When tetragonal Ti$_{2}$NbCu in P4/mmm is calculated with DFT-r2SCAN, the average volume per atom is 15.9 Å³/atom.

When monoclinic C$_{14}$H$_{11}$BrO$_{2}$S in P2$_{1}$ is calculated with r²SCAN+rVV10, the average volume per atom is 10.4 Å³/atom.

When rhombohedral KAl(CO$_{3}$)$_{2}$ in R$\bar{3}$ is calculated with DFT-r2SCAN, the average volume per atom is 11.4 Å³/atom.

We ran r²SCAN+rVV10 on monoclinic MgNpBr$_{6}$ in C2/m and found that its average volume per atom is 31.2 Å³/atom.

When MgNi2P in Cmcm is calculated with DFT-r2SCAN, the average volume per atom is 12.8 Å³/atom.

When tetragonal SrPd$_{2}$GeAs in I4mm is calculated with DFT-r2SCAN, the average volume per atom is 19.8 Å³/atom.

When LaMgAu4Al2 in R-3m is calculated with DFT-r2SCAN, the average volume per atom is 19.6 Å³/atom.

When RhIBr2 in C2/m is calculated with r²SCAN+rVV10, the average volume per atom is 28.0 Å³/atom.

We ran DFT-r2SCAN on trigonal Sr$_{3}$ScSn$_{2}$O$_{9}$ in P$\bar{3}$m1 and found that its average volume per atom is 13.6 Å³/atom.

We ran DFT-r2SCAN on orthorhombic AuIn in Cmcm and found that its average volume per atom is 21.1 Å³/atom.

We ran DFT-r2SCAN on tetragonal Sc$_{4}$NiRh$_{3}$ in P4/mmm and found that its average volume per atom is 16.3 Å³/atom.

When CrB3 in R-3m is calculated with DFT-r2SCAN, the average volume per atom is 8.2 Å³/atom.